Computed values

trigonal Cd1 Mg1 S1 Se1 [#156] by r2SCAN+rVV10 => ρ_calc 4.05 g/cc, energy above the convex hull of competing phases 64 meV per atom, cohesive energy (E_coh) 3.38 eV/atom
pseudowollastonite-type SrGeO3 [C2/c] by r²SCAN => ρ_calc 4.33 g/cc, energy above the convex hull of competing phases -35 meV per atom, cohesive energy (E_coh) 5.36 eV/atom; vs expt.: SrGeO3 (triclinic, P-1): density = 4.47 g/cm³ (direct density measurement)
CuIn2AsTe2 [I-4m2] by r²SCAN => ρ_calc 5.80 g/cc, energy above the convex hull of competing phases 2 meV per atom, cohesive energy (E_coh) 3.06 eV/atom
La3HgO2 [Immm] by r²SCAN => ρ_calc 7.70 g/cc, energy above the convex hull of competing phases 9 meV per atom, cohesive energy (E_coh) 5.23 eV/atom, total density of states (TDOS) at E_F 0.56 per eV per atom
ThHg6 [R-3] by r²SCAN => ρ_calc 13.65 g/cc, energy above the convex hull of competing phases 69 meV per atom, cohesive energy (E_coh) 1.35 eV/atom, total density of states (TDOS) at E_F 0.55 per eV per atom
tetragonal Cu1 Ga1 Zr4 [#124] by r²SCAN => ρ_calc 6.96 g/cc, energy above the convex hull of competing phases 30 meV per atom, total density of states (TDOS) at E_F 0.97 per eV per atom
Ca2GaSbN4 [Pmn21] by r²SCAN => ρ_calc 4.45 g/cc, energy above the convex hull of competing phases 132 meV per atom, cohesive energy (E_coh) 4.17 eV/atom
tetragonal Co1 F6 Li1 Ni1 [#102] by r2SCAN+U => ρ_calc 4.14 g/cc, energy above the convex hull of competing phases -2 meV per atom
orthorhombic O4 Pb1 Zr1 [#30] by r²SCAN => ρ_calc 7.70 g/cc, cohesive energy (E_coh) 5.62 eV/atom
Ba3Ga2O6 [I4/mmm] by r²SCAN => ρ_calc 6.33 g/cc, energy above the convex hull of competing phases 80 meV per atom, cohesive energy (E_coh) 5.16 eV/atom
MnGe2Te4 [R-3m] by r²SCAN => ρ_calc 6.02 g/cc, energy above the convex hull of competing phases 13 meV per atom, cohesive energy (E_coh) 3.07 eV/atom, total density of states (TDOS) at E_F 0.33 per eV per atom
tetragonal B1 Fe5 Si2 [#140] by r²SCAN => ρ_calc 6.85 g/cc, energy above the convex hull of competing phases 45 meV per atom, cohesive energy (E_coh) 5.08 eV/atom, total density of states (TDOS) at E_F 0.71 per eV per atom